HSE12 run on monoclinic TiVSi₄ (No. 12) finished: electronic density of states near the Fermi level (within about 0.4 eV) = 0.266 states/eV per atom
r2SCAN meta-GGA run on hexagonal Tb₂NiAs₂ (No. 194) finished: electronic density of states near the Fermi level (within about 0.4 eV) = 0.512 states/eV per atom, DOS spin polarization near E_F = -43.84 %, largest local magnetic moment (spin contribution) = 5.981 Bohr magnetons
r2SCAN meta-GGA run on monoclinic Ga₃Al₅N₇As (No. 8), neutral V_{N} center (site 6 of 7), 32-atom supercell finished: electronic density of states near the Fermi level (within about 0.4 eV) = 0.085 states/eV per atom
r2SCAN+SOC run on monoclinic La₂PtSi₂ (No. 12), neutral Hᵢ center, 30-atom supercell (remark: doubtful: the average over energy may be far from the value at the Fermi level itself, and can even change the other way) finished: electronic density of states near the Fermi level (within about 0.4 eV) = 0.526 states/eV per atom
HSE12s run on Ru3PtPd2Si3 (Pm), Pb substituting for Pt, 1 in 4 finished: electronic density of states near the Fermi level (within about 0.4 eV) = 0.422 states/eV per atom
DFT (PBEsol) run on monoclinic Sc₆PtSe₅ (No. 12) finished: electronic density of states near the Fermi level (within about 0.4 eV) = 0.475 states/eV per atom
SOGGA11 run on NiCuSn6 (R-3) finished: electronic density of states near the Fermi level (within about 0.4 eV) = 0.441 states/eV per atom
DFT (PBEsol) run on cubic zirconium (No. 225), Ti_{Zr} center, 1/27 substitution finished: electronic density of states near the Fermi level (within about 0.4 eV) = 1.408 states/eV per atom
DFT (PBEsol) run on xifengite (Fe₅Si₃), Al_{Fe} center (15-fold site), 1/20 substitution finished: electronic density of states near the Fermi level (within about 0.4 eV) = 0.843 states/eV per atom, DOS spin polarization near E_F = -29.27 %, largest local magnetic moment (spin contribution) = 1.773 Bohr magnetons
DFT (PBEsol) run on Y2AsSb (R-3m), Pb substituting for Y, 1 in 14 finished: electronic density of states near the Fermi level (within about 0.4 eV) = 0.247 states/eV per atom
DFT (PBEsol) run on tetragonal Ti₃Cu₄ (No. 139), W_{Ti} center (10-fold site), 1/15 substitution finished: electronic density of states near the Fermi level (within about 0.4 eV) = 0.542 states/eV per atom, largest local magnetic moment (spin contribution) = 0.000 Bohr magnetons
HSE06 hybrid DFT run on L12-ordered CoPt₃, Cu_{Co} center, 1/8 substitution finished: electronic density of states near the Fermi level (within about 0.4 eV) = 0.527 states/eV per atom, DOS spin polarization near E_F = -0.02 %, net spin magnetic moment per cell = 22.2 Bohr magnetons, largest local magnetic moment (spin contribution) = 2.490 Bohr magnetons
DFT-LDA run on trigonal Pt₂SSeTe₂ (No. 164) finished: electronic density of states near the Fermi level (within about 0.4 eV) = 0.407 states/eV per atom
MS-PBEl run on hexagonal NbAu₂ (No. 191), Pd_{Nb} center, 1/9 substitution finished: electronic density of states near the Fermi level (within about 0.4 eV) = 0.423 states/eV per atom
rev-vdW-DF2 run on monoclinic TiSn₂S₂Te₂Se₂ (No. 12) finished: electronic density of states near the Fermi level (within about 0.4 eV) = 0.398 states/eV per atom, energy of mixing ΔE_mix (reference states: TiSn₂S₂Se₄ and TiSn₂S₂Te₄, both in space group C2/m) = 3.792 meV atom⁻¹
HSE06 hybrid DFT run on cubic LiZrCu₄ (No. 216) finished: electronic density of states near the Fermi level (within about 0.4 eV) = 0.392 states/eV per atom
r2SCAN meta-GGA run on hexagonal Mg₃Y₃CuZnAl (No. 174) finished: electronic density of states near the Fermi level (within about 0.4 eV) = 0.643 states/eV per atom
optB88-vdW run on HfMoFe4 (F-43m), Zr substituting for Hf, 1 in 4 finished: electronic density of states near the Fermi level (within about 0.4 eV) = 1.504 states/eV per atom, DOS spin polarization near E_F = 0.55 %, net spin magnetic moment per cell = 23.61 Bohr magnetons, largest local magnetic moment (spin contribution) = 1.627 Bohr magnetons
DFT-LDA run on tetragonal NbW₃Si₈ (No. 123), neutral V_{W} center (site 2 of 2), 48-atom supercell finished: electronic density of states near the Fermi level (within about 0.4 eV) = 0.238 states/eV per atom
optB88-vdW run on monoclinic Co₃NiP₄ (No. 6) finished: electronic density of states near the Fermi level (within about 0.4 eV) = 0.553 states/eV per atom
HSE06 hybrid DFT run on hexagonal SrZn₃Ga₂ (No. 191), neutral Zn_{Ga} center, 36-atom supercell finished: electronic density of states near the Fermi level (within about 0.4 eV) = 0.266 states/eV per atom
DFT (PBEsol) run on La3NTeSe (P21/m) finished: electronic density of states near the Fermi level (within about 0.4 eV) = 0.483 states/eV per atom
r2SCAN meta-GGA run on monoclinic CaCuIn₄ (No. 11) finished: electronic density of states near the Fermi level (within about 0.4 eV) = 0.289 states/eV per atom
HSE06 hybrid DFT run on monoclinic Ba₂Pt₆SnGe (No. 12), neutral Ge_{Pt} center (site 2 of 2), 30-atom supercell finished: electronic density of states near the Fermi level (within about 0.4 eV) = 0.324 states/eV per atom
HISS run on orthorhombic TaNb₂Mo₂Si₁₀ (No. 69) finished: electronic density of states near the Fermi level (within about 0.4 eV) = 0.213 states/eV per atom
DFT-LDA run on cubic U₃Au₃Sn₄ (No. 220), neutral Au_{Sn} center, 40-atom supercell (remark: not the ground state) finished: electronic density of states near the Fermi level (within about 0.4 eV) = 2.318 states/eV per atom, DOS spin polarization near E_F = 74.12 %, net spin magnetic moment per cell = 20.93 Bohr magnetons, largest local magnetic moment (spin contribution) = 1.694 Bohr magnetons
HSE06 hybrid DFT run on NbPt6Sn (P4/mmm), neutral Pt vacancy (next to 4 Nb and 8 Pt), 32-atom cell finished: electronic density of states near the Fermi level (within about 0.4 eV) = 0.380 states/eV per atom
MVS run on hexagonal Ti₆RuAlC₄ (No. 187) finished: electronic density of states near the Fermi level (within about 0.4 eV) = 0.361 states/eV per atom
r2SCAN meta-GGA run on monoclinic PtCdAg₃ (No. 8) finished: electronic density of states near the Fermi level (within about 0.4 eV) = 0.285 states/eV per atom, energy of mixing ΔE_mix (reference states: PtAg₄ and PtCd₄, both in space group I4/m) = -48.06 meV atom⁻¹
r2SCAN meta-GGA run on orthorhombic WAlO₄ (No. 65), K_{W} center, 1/4 substitution finished: electronic density of states near the Fermi level (within about 0.4 eV) = 0.056 states/eV per atom
HSE06 hybrid DFT run on tetragonal Sc₃Co₂Ga (No. 123), Ni_{Co} center, 1/8 substitution finished: electronic density of states near the Fermi level (within about 0.4 eV) = 0.325 states/eV per atom, DOS spin polarization near E_F = 29.39 %, net spin magnetic moment per cell = 5.712 Bohr magnetons, largest local magnetic moment (spin contribution) = 1.700 Bohr magnetons
HSEsol run on rhombohedral Ca₂PtNi₃ (No. 166), neutral Cᵢ center, 24-atom supercell finished: electronic density of states near the Fermi level (within about 0.4 eV) = 0.456 states/eV per atom